Computed values

r2SCAN on HSE06 geometries predicts that a Ru-for-Al substitution in alpha-Al2O3 in R-3c (charge +1, spin 1, about C1 symmetry, nucleus: Al with 6 O at 1.83 to 2.00 Å, 2.85 Å from the atom with the most spin) has an e²qQ/h of ²⁷Al of -2.28 MHz and a N↑ − N↓ in the atom's Voronoi cell of 0.002 electrons.
r²SCAN gives a Zn atom (bonded to 4 O; 2.46 Å from the defect) at interstitial H (charge +1; as a hydroxyl; nearest metals Zn at 2.3 Å, Zn at 2.5 Å, Ga at 2.6 Å, Zn at 2.8 Å and Zn at 2.9 Å) in amorphous Ga-Zn oxide (Ga:Zn = 1:2) (remark: such values missed their lab check; a learned potential made the glass) a ⁶⁷Zn C_Q of 26.3 MHz and an EFG asymmetry parameter η of 0.78.
RPBE + harmonic transition-state theory on rescaled rev-vdW-DF2 geometries and vibrations gives boron diffusion from below toward the Nb(110) surface (B areal density 1.6 nm⁻², from the energetically preferred site 2.15–4.3 Å below the surface to that in the top 2.15 Å) (remark: not checked against measurements) a decimal logarithm of the rate constant k in reciprocal seconds at 200 °C of 1.1, a decimal logarithm of the rate constant k in reciprocal seconds at 300 °C of 3.2 and a decimal logarithm of the rate constant k in reciprocal seconds at 400 °C of 4.7.
LC-ωPBE-D3(BJ)/SMD//B3LYP-D4 gives the aqueous Ge(OH)3-SiH3 + HF + H3O⁺ reaction (Ge–Si cleavage, SiGe cluster model) (reactants plus 3 explicit H2O, preformed etchant complex conc. 1 M, associative mechanism) (remark: this method missed its lab check) a G(reactant complex) − G(separated reactants) at 25 °C of 15.7 kJ/mol, a G_rel of the 1st TS (Ge–F formation with 2-fold H transfer, 25 °C, separated reactants as reference) of 37.1 kJ/mol, a ΔG(separated reactants → intermediate adduct) at 25 °C of 17.7 kJ/mol, a relative Gibbs energy of TS2 at 25 °C (Ge-Si cleavage and 3 H transfers, separated reactants set to zero) of 207.2 kJ/mol and a Gibbs energy ΔG of the post-reactive complex relative to the reactants at infinite separation (25 °C) of 5.7 kJ/mol.